crystal; symmetry; system; theory; mean hole mass in HSE06 [mₑ]
orthorhombic BiPb2TlO4; Pmn21, orthorhombic; carriers: holes; HSE06 with spin-orbit coupling where it matters, averaged at 300 K, over all directions; 2.52